According to SevenNet-l3i5 (machine-learned potential), the (010) face of LiNO2 (Imm2, #44) (12.9 Å thick film) has a surface energy of 0.2 J/m2.
According to PBEsol, the (10-10) surface of Zr2NbN3 (P-3m1) (11.1 Å film) (remark: doubtful: it includes the strain energy of another functional's geometry) has a surface energy of 2.8 J/m2.
At the WC level, the (0001) face of A-type La2O3 (6.0 Å thick film) (remark: doubtful: it includes the strain energy of another functional's geometry) shows a surface energy of 0.9 J/m2.
At the LAK level, the (110) face of rock salt AlN (4.3 Å thick film) (remark: doubtful: it includes the strain energy of another functional's geometry) shows a surface energy of 3.8 J/m2.
At the LDA level, the (010) surface of TaNbAsP (Imm2) (3.4 Å film) (remark: doubtful: it includes the strain energy of another functional's geometry) shows a surface energy of 2.2 J/m2.
At the AM05 level, the (001) surface of NaTl (Fd-3m) (11.2 Å film) (remark: doubtful: it includes the strain energy of another functional's geometry) shows a surface energy of 0.4 J/m2.
According to PET-MAD-S 1.6 (machine-learned potential), the (11-20) surface of SnGeSTe (R3m) (6.2 Å film) has a surface energy of 0.4 J/m2.
At the AM05 level, the (001) surface of Co2GeSi (P21) (4.5 Å film) (remark: doubtful: it includes the strain energy of another functional's geometry) shows a surface energy of 2.3 J/m2.
At the PBEsol+D3(BJ) level, the (11-20) surface of wurtzite AlP (P63mc) (5.8 Å film) (remark: doubtful: it includes the strain energy of another functional's geometry) shows a surface energy of 1.3 J/m2.
At the PET-OMat-S (machine-learned potential) level, the (110) surface of rock-salt TiC (Fm-3m) (19.9 Å film) shows a surface energy of 3.3 J/m2. In experiments on TiC (Fm-3m), the mean surface energy is 1.19 J/m² (face).
At the PBEsol level, the (11-20) face of HfN2Zr (P-6m2, #187) (9.4 Å thick film) shows a surface energy of 2.8 J/m2.
According to PET-OMat-S (machine-learned potential), the (100) surface of CsAuBr3 perovskite (I4/mmm) (11.9 Å film) has a surface energy of 0.1 J/m2.
At the PET-OMat-S (machine-learned potential) level, the (001) face of rock salt SYb (Fm-3m, #225) (8.5 Å thick film) shows a surface energy of 0.4 J/m2.
At the spline MEAM (force field) level, the (111) surface of Ta (Im-3m) (7.6 Å film) shows a surface energy of 3.5 J/m2. In experiments on Ta (bcc, Im-3m), the mean surface energy is 2.9 J/m² (best value, extrapolated to 0 K).
According to MACE-MPA-0 (machine-learned potential), the (010) surface of Sc2GeHfO7 (Cm) (8.8 Å film) has a surface energy of 1.1 J/m2.
According to LDA, the (100) face of GeLaSn (I-4m2, #119) (8.7 Å thick film) (remark: doubtful: it includes the strain energy of another functional's geometry) has a surface energy of 0.9 J/m2.